Computed values

Crystal; Symmetry; System; Functional; Remark; Result; experiment
Se; C2221; -; rev-vdW-DF2; -; "lattice constant a 5.388 Å; lattice constant b 8.920 Å; lattice constant c 4.704 Å; density 4.640 g/cm³; mean distance to the nearest neighbour 2.307 Å; mean distance from Se to its 2 nearest neighbours 2.412 Å"; Se (phase not stated): density 4.79 g/cm³ (at STP)
ordered Cs₀.₄Li₀.₆Br; C2/m, no. 12; tellurium at the bromine position (Te_Br) (4-fold site), 1-in-15 replacement; HSE; -; "lattice constant a 15.66 Å; lattice constant b 4.459 Å; lattice constant c 10.19 Å; mean distance from the doped site to its nearest neighbour 2.712 Å; change in volume per atom 1.567 %"; -
SrPd4In6; I-42m; -; r²SCAN; -; "lattice constant a 7.039 Å; lattice constant c 9.997 Å"; -
intermetallic Mg₆Ir₂Rh; P3̄m1, no. 164; -; r²SCAN; -; "lattice constant a 4.488 Å; lattice constant c 8.423 Å; density 7.156 g/cm³; mean distance to the nearest neighbour 2.628 Å; shortest distance between two atoms 2.505 Å"; -
Sc2H2ClBr3; P3m1; -; HSE06+D3; -; "lattice constant a 3.556 Å; lattice constant c 13.95 Å"; -
Ti4Fe; I4/m; -; r²SCAN; -; "lattice constant a 7.148 Å; lattice constant c 2.999 Å; density 5.360 g/cm³; mean distance to the nearest neighbour 2.551 Å; shortest distance between two atoms 2.551 Å"; -
GaO; Immm; Cd substituting for Ga, 1 in 18; r²SCAN; -; "lattice constant a 3.338 Å; lattice constant b 3.954 Å; lattice constant c 8.277 Å; mean distance from the doped site to its 4 nearest neighbours 2.267 Å; change in volume per atom 2.068 %"; -
rock-salt YN; -; strontium at the yttrium position (Sr_Y), doped with 3.7% strontium; r²SCAN; -; "lattice constant a 4.910 Å; mean distance from the doped site to its 6 nearest neighbours 2.575 Å; change in volume per atom 0.840 %"; -
intermetallic Hf₃RhCo₂; P4/mmm, no. 123; -; r²SCAN; -; "lattice constant a 3.209 Å; lattice constant c 9.547 Å; density 12.78 g/cm³; mean distance to the nearest neighbour 2.756 Å; shortest distance between two atoms 2.740 Å"; -
ordered Ge₀.₈Si₀.₂; C2/m, no. 12; -; r²SCAN; -; "lattice constant a 13.18 Å; lattice constant b 3.977 Å; lattice constant c 9.735 Å; β of the conventional cell 119.5 °"; -
Hg5S3Se2; C2; Cl substituting for S (site 2 of 2), 11.1% Cl; r²SCAN; -; "lattice constant a 13.57 Å; lattice constant b 6.073 Å; lattice constant c 9.593 Å; mean distance from the doped site to its 4 nearest neighbours 2.920 Å; change in volume per atom 2.155 %"; -
NbSn₄S₈Se₂; P3̄m1, no. 164; bismuth at the tin position (Bi_Sn) (next to 3 S and 3 Se), 1-in-16 replacement; r²SCAN+D3(BJ); -; "lattice constant a 3.650 Å; lattice constant c 29.96 Å; mean distance from the doped site to its 6 nearest neighbours 2.733 Å; change in volume per atom 0.688 %"; -
lead tin mercury telluride (Pb₃Sn₂HgTe₆); Pm, no. 6; antimony at the tellurium position (Sb_Te) (next to 5 Pb and 1 Sn), 1-in-12 replacement; r²SCAN; doubtful: the cells may differ in a second way, such as a distortion that only some of them made, so their differences needn't come from the stated change; "lattice constant a 7.957 Å; lattice constant c 11.09 Å"; -
MgScPt4Si2; Amm2; Pd substituting for Pt (site 2 of 2), 1 in 12; r²SCAN; -; "lattice constant a 7.018 Å; lattice constant b 3.532 Å; lattice constant c 10.12 Å; mean distance from the doped site to its 3 nearest neighbours 2.488 Å; change in volume per atom -0.038 %"; -
intermetallic W₆Mo; Fmmm, no. 69; -; r²SCAN; -; "lattice constant a 3.164 Å; lattice constant b 4.481 Å; lattice constant c 31.35 Å; density 17.91 g/cm³; mean distance to the nearest neighbour 2.740 Å; shortest distance between two atoms 2.737 Å"; -
MgMnBi₂S₄Br₂; C2/m, no. 12; -; r²SCAN; not the ground state; "lattice constant a 12.73 Å; lattice constant b 3.930 Å; lattice constant c 9.573 Å"; -
Sb₃Se₄; R3̄m, no. 166; sulfur at the selenium position (S_Se) (3-fold site), 1-in-16 replacement; r²SCAN+D3(BJ); -; "lattice constant a 4.178 Å; lattice constant c 37.53 Å; mean distance from the doped site to its 3 nearest neighbours 2.650 Å; change in volume per atom -0.323 %"; -
Ir2Si; Pnma; Au substituting for Si, 1 in 8; r²SCAN; -; "lattice constant a 5.282 Å; lattice constant b 4.010 Å; lattice constant c 7.777 Å; mean distance from the doped site to its 7 nearest neighbours 2.641 Å; change in volume per atom 2.045 %"; -
Heusler NbCo₂Al; -; vanadium at the niobium position, 1-in-8 replacement; r²SCAN; -; "lattice constant a 5.910 Å; mean distance from the doped site to its 8 nearest neighbours 2.508 Å; change in volume per atom -1.256 %"; -
ordered GaAs₀.₈Sb₀.₂; I4̄m2, no. 119; -; HSE; -; "lattice constant a 4.084 Å; lattice constant c 28.87 Å; density 5.310 g/cm³; mean distance to the nearest neighbour 2.489 Å; shortest distance between two atoms 2.476 Å"; -
niobium vanadium copper germanide (NbVCu₂Ge₄); P4mm, no. 99; -; r²SCAN; -; "lattice constant a 3.637 Å; lattice constant c 8.794 Å"; -
perovskite YGaO3; Pnma; Cd substituting for Ga, 1 in 8; r²SCAN; -; "lattice constant a 5.625 Å; lattice constant b 7.593 Å; lattice constant c 5.282 Å; mean distance from the doped site to its 6 nearest neighbours 2.168 Å; change in volume per atom 2.779 %"; -
InAlPSb; Pmc21; Si substituting for Sb, 1 in 8; r²SCAN; -; "lattice constant a 4.106 Å; lattice constant b 7.396 Å; lattice constant c 7.026 Å; mean distance from the doped site to its 4 nearest neighbours 2.521 Å; change in volume per atom -1.705 %"; -
intermetallic La₂AuIn₈; P4/mmm, no. 123; strontium at the lanthanum position (Sr_La), 1-in-8 replacement; GGA-PBEsol; -; "lattice constant a 4.771 Å; lattice constant c 12.24 Å; mean distance from the doped site to its 13 nearest neighbours 3.368 Å; change in volume per atom 0.236 %"; -